{"formula": "bare AlN(10-10)", "case": "C atom (in C2H6N; bonded to 3 H and N; one of 2 alike) of the adsorbed product of the step SiMe3(NMe2) → SiMe3* + NMe2*, coverage 1.08 per nm²", "xc": "HSE06 ΔSCF on r2SCAN+rVV10 geometries", "remark": "its lab check passed, but had no case like this; the product may have lower forms", "binding energy Eb of the carbon 1s level with respect to the vacuum level of the surface without adsorbates (calibrated to one measured line) [eV]": 289.96}